1. LaPd4ThS8 [I-4]: r²SCAN+rVV10 formation enthalpy -1.2 eV per atom
2. ThSi2 [P6/mmm], (10-11) surface: r²SCAN+rVV10 surface formation energy 1.2 J/m2
3. hexagonal YZrB₄(10-13) surface [#191]: r2SCAN meta-GGA E_vac − E_F 3.1 eV
4. monoclinic IrBi₂ [#14]: r2SCAN meta-GGA energy of hydrogen adsorption with the regularized-restored SCAN (r²SCAN) functional -0.62 eV, CO adsorption energy using the regularized-restored SCAN (r²SCAN) functional -2.10 eV, E_ads(H) − E_ads(CO) (r²SCAN) 1.48 eV
5. orthorhombic Li₅Mg₂Cd₂ZnTe₅Br₅(010) surface [#25]: r2SCAN meta-GGA surface formation energy 0.2 J/m2
6. hexagonal Fe₆AlSb₃ [#176]: r2SCAN meta-GGA formation enthalpy 0.1 eV per atom
7. rhombohedral Na₂BiNbO₆ [#146]: r2SCAN meta-GGA bulk modulus B_0 133 GPa
8. α-PbO2-type germania(021) surface: r²SCAN+rVV10 IE (semilocal DFT) 8.79 eV, electron affinity E_ea calculated with a semilocal XC functional 5.90 eV
9. antifluorite K2Se [Fm-3m]: HSE06 hybrid DFT theoretical band gap E_g 3.0 eV
10. orthorhombic HfNb₃Re₂B₄(113) surface [#38]: r2SCAN meta-GGA surface formation energy 3.3 J/m2
11. monoclinic BiSiAsO₅ [#4]: HSE06 hybrid DFT theoretical minimum vertical gap between the valence and conduction bands 5.20 eV, theoretical band gap in the presence of spin-orbit coupling 4.47 eV
12. half-Heusler MgNiSb(111) surface, NM calculation: r²SCAN+rVV10 surface formation energy 1.3 J/m2